Calculated properties

the (11-20) Cu₂FeAlO₄ surface (space group P-3m1, No. 164) (7.0 Å thin film) was studied in r2SCAN+rVV10 (remark: doubtful: it includes the strain energy of another functional's geometry), where its surface energy equals 1.40 J/m2.

Within SCAN+rVV10, the (110) RuRh₃ surface (space group P4/mmm, No. 123) (5.7 Å thin film) (remark: doubtful: it includes the strain energy of another functional's geometry) is found to have a surface energy of 3.17 J/m2.

Within HSE06 hybrid DFT, the (001) BaPtAl₂ surface (space group Cmcm, No. 63) (11.0 Å thin film) (remark: doubtful: it includes the strain energy of another functional's geometry) is found to have a surface energy of 0.99 J/m2.

Within r2SCAN meta-GGA, the (110) Sc₄Ni₅Zn surface (space group P4/mmm, No. 123) (8.8 Å thin film) is found to have a surface energy of 1.34 J/m2.

the (10-11) Rh₂Co₃ surface (space group R-3m, No. 166) (4.5 Å thin film) was studied in SevenNet-0 (machine-learned potential), where its surface energy equals 2.03 J/m2.

Within GGA-PBEsol, the (100) Ag₂Al surface (space group P4/nmm, No. 129) (5.7 Å thin film) is found to have a surface energy of 0.97 J/m2.

Within GGA-PBEsol, the (11-20) surface of SrMgAu2Ge2 (space group P-3m1) (11.1 Å film) is found to have a surface energy of 0.94 J/m2.

the (010) uranium monosilicide surface (space group Pnma, No. 62) (7.0 Å thin film) was studied in GGA-PBEsol, where its surface energy equals 1.42 J/m2.

Within PET-OMAD-S (machine-learned potential), the (11-20) Mg₂InN surface (space group P6₃/mmc, No. 194) (4.8 Å thin film) is found to have a surface energy of 1.30 J/m2.

Within PET-OMat-S (machine-learned potential), the (100) BaFe₂Si₂ surface (space group I4/mmm, No. 139) (8.1 Å thin film) is found to have a surface energy of 0.96 J/m2.

the (11-20) Hf₂AsP surface (space group P6₃/mmc, No. 194) (9.2 Å thin film) was studied in SCAN+rVV10 (remark: doubtful: it includes the strain energy of another functional's geometry), where its surface energy equals 2.01 J/m2.

the (110) Co₂GaAl surface (space group Fm-3m, No. 225) (10.0 Å thin film) was studied in r2SCAN meta-GGA (remark: doubtful: it includes the strain energy of another functional's geometry), where its surface energy equals 2.05 J/m2.